crystal	space group	system	method	remark	result
Zr3Al	No. 59	-	TM	doubtful: the average over energy may be far from the value at the Fermi level itself, and can even change the other way	density of states within about 0.2 eV of the Fermi level 0.905 states/eV per atom
YIr	No. 194	at the lattice parameters of LaIr	LDA+U+SOC	doubtful	density of states within about 0.2 eV of the Fermi level 0.859 states/eV per atom
Ca2PdAu	No. 38	-	r2SCAN meta-GGA	-	density of states within about 0.2 eV of the Fermi level 0.386 states/eV per atom; mean Fermi velocity 5.889 10⁵ m/s; Drude plasma energy (mean over directions) 4.307 eV; resistivity times mean free path, ρλ (mean over directions) 19.30 10⁻¹⁶ Ω m²
Fe2GaV	Fm-3m	-2.25% biaxial strain in the (001) plane, other dimensions held	GGA-PBEsol	-	density of states within about 0.2 eV of the Fermi level 0.143 states/eV per atom; energy relative to the unstrained cell 21.72 meV/atom; mean in-plane stress, positive in tension -14.51 GPa
ScZr2Ga6	No. 191	-	optB88-vdW	-	density of states within about 0.2 eV of the Fermi level 0.364 states/eV per atom
TiCu2Al	No. 10	-	OFR2	-	density of states within about 0.2 eV of the Fermi level 0.844 states/eV per atom; mean Fermi velocity 3.102 10⁵ m/s
KNa2Hg3SbP	No. 160	at the lattice parameters of KNa2Au3SbP	BEEF-vdW	-	density of states within about 0.2 eV of the Fermi level 0.714 states/eV per atom
WMoRu3Rh3	No. 38	-	r²SCAN+SOC	-	density of states within about 0.2 eV of the Fermi level 0.573 states/eV per atom